SbSiN [Pca21] was studied in r2SCAN meta-GGA, where its shear modulus equals 22 GPa and its elastic modulus (E) equals 53 GPa.
Co3Ni4ZnGa4 [P3m1] was studied in r2SCAN meta-GGA, where its shear modulus equals 62 GPa and its elastic modulus (E) equals 166 GPa.